Formula; System; Functional; Remark; Result
bare W(100); one impact of a neutral 15 eV He atom, incident along the normal, on a line that passes 1.18 Å from W at the top and 1.37 Å from W 1.5 Å below the top, slab at 0 K, depths below the host's highest atom, negative above it; r²SCAN molecular dynamics; one trajectory, not a mean; E_kin,slab(t = 264.1 fs) 2.98 eV
bare (111) face of Pt; one impact of a neutral 14.3 eV Xe atom, approach at 45° from perpendicular, extrapolated incoming path passing two first-layer Pt atoms at 1.72 and 1.99 Å, target temperature 0 K, depth increasing inward from the highest host atom; r²SCAN molecular dynamics; one trajectory, not a mean; "E_kin,slab(t = 1.3 fs) 0.00 eV; E_kin,slab(t = 16.5 fs) 0.00 eV; E_kin,slab(t = 30.6 fs) 0.00 eV; E_kin,slab(t = 44.8 fs) 0.00 eV; E_kin,slab(t = 59 fs) 0.01 eV; E_kin,slab(t = 73.9 fs) 0.21 eV"
silicon (100) (clean p(2×2) buckled-dimer starting surface, added fluorine coverage 13.5 nm⁻²); one impact of a neutral 50 eV Ar atom, incident at 75° from the normal, on a line that passes 1.42 Å from F 0.9 Å above the top and 1.69 Å from F 0.3 Å above the top, slab at 0 K, depths below the host's highest atom, negative above it; r²SCAN molecular dynamics; one trajectory, not a mean; "E_kin,slab(t = 149.1 fs) 1.87 eV; E_kin,slab(t = 191.4 fs) 2.31 eV"